Simulation summary

Within PBEsol, ZrMoCS [P-6m2] is found to have a DOS near EF (about ±0.4 eV) of 0.525 states/eV per atom.
Within WC, Co1 Mn2 Ni1 [Pmmm, orthorhombic] (under biaxial strain of +2.25% in the (100) plane, other dimensions fixed) is found to have a DOS near EF (about ±0.4 eV) of 1.299 states/eV per atom, a spin polarization near the Fermi level of -19.38 % and a max. atomic spin moment ms of 2.683 μB.
Ni1 O6 Zn5 [P3m1, trigonal] ((0001)-plane biaxial strain: +2%) was studied in LDA, where its DOS near EF (about ±0.4 eV) equals 0.195 states/eV per atom, its spin polarization near the Fermi level equals -71.25 % and its max. atomic spin moment ms equals 1.525 μB.
SnGePb14 [P-42m] was studied in PBE, where its DOS near EF (about ±0.4 eV) equals 0.336 states/eV per atom.
Within PBE, VWO5 [Pmn21] is found to have a DOS near EF (about ±0.4 eV) of 0.173 states/eV per atom and a spin polarization near the Fermi level of 55.28 %.
Within LDA, Al7 Mo1 Rh3 W1 [P312, trigonal] (remark: doubtful) is found to have a DOS near EF (about ±0.4 eV) of 0.649 states/eV per atom.
GeCd3Zn2O6 [P3m1] was studied in PBE, where its DOS near EF (about ±0.4 eV) equals 0.066 states/eV per atom.
Nb2 O8 Ta1 W1 [Pmmm, orthorhombic] was studied in PBEsol, where its DOS near EF (about ±0.4 eV) equals 0.446 states/eV per atom.
Au1 In4 Ni7 [P2/m, monoclinic] ([100], [010] shear strain component = +3%) was studied in LDA, where its DOS near EF (about ±0.4 eV) equals 0.704 states/eV per atom.
Mo1 Re1 Se8 W2 [P3m1, trigonal] (under an applied pressure of 4 GPa) was studied in PBE, where its DOS near EF (about ±0.4 eV) equals 0.245 states/eV per atom and its max. atomic spin moment ms equals 0.000 μB.
Co1 Hf1 Ni1 Si2 [F222, orthorhombic] (F222 ordering) was studied in PBEsol, where its DOS near EF (about ±0.4 eV) equals 0.645 states/eV per atom.
Within SCAN, Co1 In3 [P42/mnm, tetragonal] ((001)-plane biaxial strain: +0.75%) is found to have a DOS near EF (about ±0.4 eV) of 0.398 states/eV per atom.
Within r²SCAN, Mo2 Re1 S8 W1 [Pmm2, orthorhombic] is found to have a DOS near EF (about ±0.4 eV) of 0.227 states/eV per atom.
La4Ni3O10 [I4/mmm] (+1.6% biaxial strain in the (001) plane, other dimensions held) was studied in PBEsol, where its DOS near EF (about ±0.4 eV) equals 0.251 states/eV per atom, its E_strained − E_unstrained equals 6.859 meV atom⁻¹ and its direction-averaged in-plane stress σip (positive for tension) equals 6.169 GPa.
Within PBE, NiIn2S4 [Fd-3m] is found to have a DOS near EF (about ±0.4 eV) of 0.621 states/eV per atom, a spin polarization near the Fermi level of -34.89 % and a max. atomic spin moment ms of 0.909 μB.
ordered CuZnAs0.25P0.75 [P-43m, cubic] ((001)-plane biaxial strain: +3%) was studied in PBE, where its DOS near EF (about ±0.4 eV) equals 0.110 states/eV per atom and its direction-averaged in-plane stress σip (positive for tension) equals 2.509 GPa.
Within PBEsol, Bi2 C1 Ca3 Ti1 [P-6m2, hexagonal] is found to have a DOS near EF (about ±0.4 eV) of 0.702 states/eV per atom.
Within PW91, Nb2 O10 Zr3 [R-3m, rhombohedral] (under an applied pressure of 2 GPa) (remark: doubtful) is found to have a DOS near EF (about ±0.4 eV) of 0.495 states/eV per atom.
Mn1 Ni2 Pd1 [Pmmm, orthorhombic] (keeping the MnFeNi2 lattice) was studied in PBE, where its DOS near EF (about ±0.4 eV) equals 1.100 states/eV per atom and its max. atomic spin moment ms equals 2.701 μB.
ZrTi3Si4 [P21/m] (+1.5% uniaxial strain along [010]) was studied in r²SCAN (remark: doubtful: the average over energy may be far from the value at the Fermi level itself, and can even change the other way), where its DOS near EF (about ±0.4 eV) equals 0.360 states/eV per atom.
Within LDA, Co3 O6 Pd1 Pt2 [C2/m, monoclinic] (under an applied pressure of 8 GPa) is found to have a DOS near EF (about ±0.4 eV) of 0.292 states/eV per atom.
Within PBE, Nb1 S4 W1 [P21/c, monoclinic] (under an applied pressure of 5 GPa) is found to have a DOS near EF (about ±0.4 eV) of 0.975 states/eV per atom.
Within PBE, Al3 La2 S9 Sc1 [Cmmm, orthorhombic] (under an applied pressure of 6 GPa) is found to have a DOS near EF (about ±0.4 eV) of 0.079 states/eV per atom.
Within LDA, WMoTa2S8 [P3m1] (-1.5% biaxial strain in the (0001) plane, other dimensions held) is found to have a DOS near EF (about ±0.4 eV) of 0.319 states/eV per atom.
Co1 Ni1 Si4 [R-3m, rhombohedral] ((11-20)-plane biaxial strain: -1.6%) was studied in PBE, where its DOS near EF (about ±0.4 eV) equals 0.212 states/eV per atom, its E_strained − E_unstrained equals 6.906 meV atom⁻¹ and its direction-averaged in-plane stress σip (positive for tension) equals -5.430 GPa.
Within PBE, CaCdZn10 [P6/mmm] (remark: doubtful) is found to have a DOS near EF (about ±0.4 eV) of 0.367 states/eV per atom.
Within SCAN, C2 Nb1 Si1 [Pm, monoclinic] ((001)-plane biaxial strain: +3.6%) (remark: doubtful: the average over energy may be far from the value at the Fermi level itself, and can even change the other way) is found to have a DOS near EF (about ±0.4 eV) of 0.297 states/eV per atom.
Hf3 Si5 Ti2 Zr2 [C2, monoclinic] was studied in PW91, where its DOS near EF (about ±0.4 eV) equals 0.707 states/eV per atom.
S3 Se2 Te1 Zn6 [P4/mmm, tetragonal] was studied in PBE (remark: doubtful), where its DOS near EF (about ±0.4 eV) equals 0.210 states/eV per atom.
W3MoGeSi7 [Cm] (+2.4% biaxial strain in the (001) plane) was studied in r²SCAN, where its DOS near EF (about ±0.4 eV) equals 0.134 states/eV per atom and its direction-averaged in-plane stress σip (positive for tension) equals 11.65 GPa.
Within r²SCAN, Mo3 S7 Se1 V1 [Cm, monoclinic] (under an applied pressure of 2 GPa) (remark: doubtful) is found to have a DOS near EF (about ±0.4 eV) of 0.240 states/eV per atom.
Within PBEsol, Te3 Ti2 [P-31c, trigonal] (+0.8% axial strain in the [0001] direction) is found to have a DOS near EF (about ±0.4 eV) of 0.718 states/eV per atom, an E_strained − E_unstrained of 0.203 meV atom⁻¹ and a uniaxial stress (tension positive) of 0.575 GPa.